First-principles data

With r2SCAN meta-GGA, we obtain for LuGeS (space group P4/nmm) a mean atomic volume of 19.7 Å^3/atom.